Simulation summary

WSO2 (P4/mmm, No. 123) was studied in PBEsol, where its volume equals 17.0 Å³ per atom.

RuPt4Pd3 (I4/mmm, No. 139) was studied in MACE-MPA-0 (machine-learned potential), where its volume equals 15.2 Å³ per atom.

Mn6AlGa (P4/mmm, No. 123) was studied in PBEsol, where its volume equals 11.3 Å³ per atom.

CoPdB2 (P2_1/c, No. 14) was studied in PBEsol, where its volume equals 8.9 Å³ per atom.

Within PBEsol, V4CrCo (P4/mmm) is found to have a volume of 12.1 Å³ per atom.

La3Pd3Ge (Imm2, No. 44) was studied in PBEsol, where its volume equals 23.8 Å³ per atom.

LaIr4Ge6 (I-42m, No. 121) was studied in PBEsol, where its volume equals 17.9 Å³ per atom.

monoclinic Pt3Si was studied in PET-OMat-S (machine-learned potential), where its volume equals 15.2 Å³ per atom.

Within PET-OMat-S (machine-learned potential), Fe2Co3Ni2 (R3m) is found to have a volume of 11.1 Å³ per atom.

SnPtSe4 (C2/m, No. 12) was studied in r2SCAN+rVV10, where its volume equals 24.3 Å³ per atom.

Within PBEsol, Pd6Ag7Hg (C2, No. 5) is found to have a volume of 15.9 Å³ per atom.

Within MACE-MPA-0 (machine-learned potential), MnAl4 (I4/m, No. 87) is found to have a volume of 14.0 Å³ per atom.